one N atom replacing one O atom in a-InGaZnO<sub>4</sub>, charge +1, as N bonded to an O, with O bonded to Zn at 2.00 Å, In at 2.22 Å, and N bonded to Ga at 1.91 Å, Zn at 1.97 Å, In at 2.43 Å by DFT (r2SCAN) (remark: a learned potential made the glass) => oxygen–nitrogen bond length 1.557 angstrom, ω<sub>max</sub> of the defect (harmonic, host fixed) 690 cm^-1, Bader effective charge of that O -0.89 e, Bader effective charge of that N -0.89 e
orthorhombic Hf5 P7 Pd9 [No. 38], geometry optimized at the r²SCAN level, axis convention a < c < b by r2SCAN with spin–orbit coupling => G/A (ballistic) across (001) 0.142 ×10¹⁵ S/m², G/A (ballistic) across (100) 0.135 ×10¹⁵ S/m², G/A (ballistic) across (010) 0.0830 ×10¹⁵ S/m², G/A (ballistic) across (110) 0.135 ×10¹⁵ S/m², G/A (ballistic) across (101) 0.150 ×10¹⁵ S/m², G/A (ballistic) across (011) 0.141 ×10¹⁵ S/m²